ordered Hf0.5Zr0.5O2 (Pc, No. 7), pair made of a substitutional carbon impurity at the oxygen site and a substitutional carbon impurity at the oxygen site (CO–CO), polar orthorhombic phase, Hf and Zr in alternate (001) planes, charge -1, spin 1/2, on the O site with 2 Hf and 2 Zr at a mean 2.19 Å and the O site with 2 Hf and 2 Zr at a mean 2.19 Å, about C1 symmetry, nucleus: Hf with 6 O at 2.05 to 2.26 Å and 1 C at 2.33 Å, 3.57 Å from the atom with the most spin by DD-PBE0 on HSE06 geometries (remark: hardly checked against measurements for such a metal; this charge is never the stable one; the orbital term is left out, and may be large; the isotropic part lacks core polarization) -> A_iso(¹⁷⁷Hf) 70.3 MHz, dipolar ¹⁷⁷Hf hyperfine coupling constant T (A∥ = a_iso + 2T) 4.00 MHz
silicon-I, pair made of tin at a substitutional site and platinum at a substitutional site (SnSi–PtSi), charge +1, spin 1/2, about Cs symmetry, nucleus: Si with 1 Pt at 2.34 Å and 3 Si at 2.34 to 2.39 Å, 4.04 Å from the atom with the most spin, mean of 2 alike by PBEsol on HSE06 geometries -> site spin magnetisation (Voronoi-cell integration) 0.059 electrons
SiH4* dissociation to SiH3* + H* over Si-precovered, Si-terminated tetragonal WSi2(112) (14.5 adatoms/nm²), 1.24 nm² cell by harmonic transition-state theory on RPBE//rev-vdW-DF2 (remark: the surface itself rearranges; the layer rearranges into a lower form than its reference; an adsorbed state may be short-lived; the search may have missed a lower arrangement of the layer) -> log10 k_fwd (s⁻¹) at 200 °C 5.8, log10 k_fwd (s⁻¹) at 300 °C 6.7, log10 k_fwd (s⁻¹) at 400 °C 7.3
Si dangling bond (backed by three O) with Al in place of the Si near the interface of SiO2 on Si(110), 4.3 Å into the amorphous SiO2 from interface 2 by HSE06 (remark: one site in one model; a hybrid's energy for a metal is a doubtful reference; not checked against measurements) -> passivation reaction energy (negative if exothermic) exchanging atoms with fcc Al and Si (Fermi level at mid-gap of Si) -1.44 eV
gas-phase dissociative electron attachment e⁻ + Mo(NtBu)Br → Mo(NtBu) + Br⁻ by CCSD(T)//ωB97X-D3(BJ) (remark: not checked against measurements; some of this molecule's thresholds have a large triples correction; a ground state's spin is unsure; spin-contaminated) -> thermodynamic threshold (T = 0 K) 1.08 eV
CaMgSi2O6 (amorphous), reaction Mg-O + NH3 → Mg-NH2 + H-O of one molecule with one Mg-O bond, at one 2.19 Å bond picked as typical, with the attacked Mg bonded to 6 O, and the leaving O to 1 Si, 2 Mg and 1 Ca at angles of 93°, 113° and 138° to the bond, at the transition state by r2SCAN+rVV10 (remark: a learned potential made the glass; other bonds change too) -> Bader effective charge of the Mg being attacked 1.69 e, atoms-in-molecules (AIM) net charge of the leaving oxygen -1.54 e, net Bader charge on the reacting molecule's N -1.54 e, Bader charge of the transferred hydrogen 0.59 e
reaction Al(iPr-amd)I* → AlI* + iPr-amd* on Al-terminated Ni2Al3(10-11), iPr-amd: N,N'-diisopropylacetamidinate by harmonic transition-state theory on RPBE//rev-vdW-DF2 -> log10 k_fwd (s⁻¹) at 200 °C -0.4, log10 k_fwd (s⁻¹) at 300 °C 2.0, log10 k_fwd (s⁻¹) at 400 °C 3.7, log10 k_b (s⁻¹ per site, unit coverages) at 300 °C -7.9
diamond-cubic Ge (Fd-3m), P on Ge's site next to Sn on Ge's site, at the measured lattice, charge +1, C3v symmetry, local vibrational mode: the highest of 2, 2-fold degenerate by HSE06 -> harmonic mode frequency ω (64-site supercell, Brillouin zone sampled at one point) 352 1/cm